| compound | space group | case | theory | result |
|---|---|---|---|---|
| InGaB2N4 | I-42m | at 4.5 GPa | r2SCAN meta-GGA | minimum optical phonon frequency ω_min at the Γ point (imaginary modes negative) 213.2 1/cm; average lattice thermal conductivity at 300 K 36.30 W/mK; lattice thermal conductivity κ_⊥ (normal to c) at 300 K 36.06 W/mK; c-axis lattice thermal conductivity at 300 K 36.78 W/mK; isotopically pure lattice thermal conductivity κ_pure at 300 K, averaged over x, y and z 36.91 W/mK |
| NiRuSi2Zr | I-4m2, no. 119 | - | SevenNet-0 (machine-learned potential) | minimum optical phonon frequency ω_min at the Γ point (imaginary modes negative) 114.5 1/cm |